* (100)-oriented Al₂InAs₂Sb surface (Imm2), film thickness 4.2 Å: PBEsol surface energy 0.53 J/m²
* (112̄0)-oriented ordered Ga₀.₅Al₀.₅P₀.₅Sb₀.₅ surface (R3m), film thickness 6.2 Å: MACE-MPA-0 (machine-learned potential) surface energy 0.49 J/m²
* (100)-oriented alpha-Pt₂Si surface, film thickness 9.8 Å: MACE-MPA-0 (machine-learned potential) (remark: doubtful) surface energy 1.42 J/m²
* (001)-oriented β-AlGaO₃ surface, film thickness 11.2 Å: PBE surface energy 1.94 J/m²
* VReSi4 (C2/m), (100) surface, 11.5 Å film: r2SCAN (remark: doubtful: it includes the strain energy of another functional's geometry) surface energy 2.55 J/m²
* (112̄0)-oriented Zn₃SeTe₂ surface (P3m1), film thickness 4.3 Å: RPBE+D3 (remark: doubtful: it includes the strain energy of another functional's geometry) surface energy 0.31 J/m²
* (112̄0)-oriented ordered Mg₀.₂Zn₀.₈S surface (R3m), film thickness 5.8 Å: SevenNet-0 (machine-learned potential) surface energy 0.50 J/m²
* (110)-oriented zinc blende ZnO surface, film thickness 9.7 Å: AM05 (remark: doubtful: it includes the strain energy of another functional's geometry) surface energy 0.91 J/m²
* (112̄0)-oriented ordered Hf₀.₅Zr₀.₅N surface (P6̄m2), film thickness 9.4 Å: vdW-DF-C09 (remark: doubtful: it includes the strain energy of another functional's geometry) surface energy 3.20 J/m²
* (001)-oriented ThGe₂ surface (Cmcm), film thickness 4.0 Å: PBEsol surface energy 1.14 J/m²
* (010)-oriented Zn₂Na₂S₃ surface (P2₁/c), film thickness 10.6 Å: PET-OMAD-S (machine-learned potential) surface energy 0.41 J/m²
* CsRbSe (P4/nmm), (100) surface, 11.5 Å film: PBEsol surface energy 0.20 J/m²
* (101̄0)-oriented ordered Mg₀.₅Zn₀.₅Se surface (P6₃mc), film thickness 10.8 Å: PBE surface energy 0.46 J/m²
* (112̄0)-oriented CoPtOSe surface (R3m), film thickness 9.4 Å: MACE-MPA-0 (machine-learned potential) surface energy 0.16 J/m²
* (100)-oriented NiCoB₂ surface (Pmn2₁), film thickness 8.9 Å: RPBE (remark: doubtful: it includes the strain energy of another functional's geometry) surface energy 2.49 J/m²
* (101̄1)-oriented In surface (R3̄m), film thickness 5.8 Å: r2SCAN+D3(BJ) (remark: doubtful: it includes the strain energy of another functional's geometry) surface energy 0.49 J/m²; vs measured: In (I4/mmm): mean surface energy = 0.63 J/m² (generally measured just below the melting point)
* (110)-oriented AlLaGe surface (I4₁md), film thickness 7.7 Å: LDA (remark: doubtful: it includes the strain energy of another functional's geometry) surface energy 1.19 J/m²
* (110)-oriented CsCl-type InRh surface, film thickness 6.8 Å: PBEsol surface energy 1.31 J/m²
* (112̄0)-oriented ordered CdS₀.₅Se₀.₅ surface (R3̄m), film thickness 6.0 Å: LDA (remark: doubtful: it includes the strain energy of another functional's geometry) surface energy 0.98 J/m²
* Ti3MoN2 (Imm2), (100) surface, 4.2 Å film: PBE surface energy 1.76 J/m²
* BAlP2 (R3m), (11-20) surface, 5.3 Å film: MACE-MPA-0 (machine-learned potential) surface energy 0.48 J/m²
* (001)-oriented SnZnO₃ surface (C2/m), film thickness 5.9 Å: PBE surface energy 0.63 J/m²
* (110)-oriented Heusler Co₂FeGe surface (Fm3̄m), film thickness 4.0 Å: PBEsol surface energy 1.98 J/m²
* (112̄0)-oriented ordered MgSe₀.₂₅Te₀.₇₅ surface (P3m1), film thickness 9.0 Å: PBE surface energy 0.28 J/m²